compound	symmetry	case	functional	remark	substitution energy [eV]
delafossite CuInO2	R-3m	Mo at the Cu position, 1 in 7	r²SCAN	-	2.01
Hf2TaSSe5	-	Bi at the Ta position in a sheet, 1 in 5	HSE	doubtful	1.41
Ti4ZnInN2	P-6m2	B at the N position, 1 in 8	GGA-PBEsol	-	2.96
Bi2Sb2STe5	P-1	Hf substituting for Sb, 1 in 6	r²SCAN+D3(BJ)	doubtful	-2.50
VCo3	Pm-3m	Pd substituting for V, 1 in 8	HSE	-	3.34
triclinic CaSi2O5	-	In at the Si position (site 5 of 5), 1 in 8	SCAN+rVV10	doubtful: it includes the strain energy of another functional's geometry	7.14
tetragonal SiS2	I-42d	In at the Si position, 1 in 16	mBEEF	doubtful: it includes the strain energy of another functional's geometry	2.15
Hf5Ge3	P63/mcm	La at the Hf position (8-fold site), 1 in 20	HSE	doubtful	2.17